First-principles data

Calculations on Cu4Al (No. 166) with GGA-PBEsol yield a volume per atom of 12.1 Å³ per atom.

Calculations on a sheet of CaH2O2 (P-3m1) (1 layer) with vdW-DF-cx yield an ionization energy of 4.96 eV.

Calculations on a neutral N monovacancy in γ-germanium nitride (28-atom cell, N-rich) with PET-MAD-S 1.6 (machine-learned potential) yield a defect formation energy of 2.21 eV.

With PBE+D3(BJ), we obtain for Cd on the Ga site in ordered In0.5Ga0.5S (No. 160) (1 in 7) a cell parameter a of 3.770 Å, a lattice parameter c of 23.26 Å, a mean distance between the dopant and its 4 nearest neighbours of 2.617 Å and a relative change in volume per atom of 0.556 %.